| compound | symmetry | case | theory | remark | substitutional energy [eV] |
|---|---|---|---|---|---|
| Ge2HfN4 | Cc | oxygen at the nitrogen position (ON) (site 4 of 4), on 1 of 16 sublattice sites | r²SCAN+rVV10 | doubtful: it includes the strain energy of another functional's geometry | -0.96 |